DFT results

Crystal  Space group  Functional  Result
TlPuSiS₄  P1̄  r2SCAN+rVV10  occupation n_3p per Si atom 2.2; occupation n_3p per S atom 4.6; occupied S 3p band center relative to the valence band maximum -2.97 eV
DyPtGa  Pnma  r²SCAN  V/N 19.3 Å³/atom
Sr₃Ni₂As₃  Cmcm  r²SCAN  Sr 4d projected DOS at the Fermi level (states/eV per Sr atom) 0.13; Ni 3d projected DOS at the Fermi level (states/eV per Ni atom) 0.68; As 4s projected DOS at the Fermi level (states/eV per As atom) 0.008; As 4p projected DOS at the Fermi level (states/eV per As atom) 0.26
Tl₂PaTe₃O₁₂  R3̄m  r²SCAN  enthalpy of formation -1.54 eV/atom
Sc₂PtAuGa₄  Amm2  r²SCAN  average volume of scandium atoms by Bader partitioning 11.6 Å^3; average volume of platinum atoms by Bader partitioning 24.5 Å^3; average volume of gold atoms by Bader partitioning 24.3 Å^3; average volume of gallium atoms by Bader partitioning 16.3 Å^3
KHg  P1̄  r²SCAN  Drude plasma energy ħΩ_p 2.49 eV; vF,rms 4.96 ×10⁵ m/s; interconnect figure of merit ρλ 41.9 ×10⁻¹⁶ Ω m²; minimum plasma frequency 1.99 eV; Drude plasma energy (maximum over directions) 2.97 eV; product of bulk resistivity and mean free path (ρ0λ) along the optimal axis 29.7 ×10⁻¹⁶ Ω m²
Sc₁₁Os₄  Fm3̄m  r²SCAN  theoretical band gap with SOC 0.00 eV
Ba2La3NpN6  C2/m  HSE06  theoretical minimum direct band gap 0.43 eV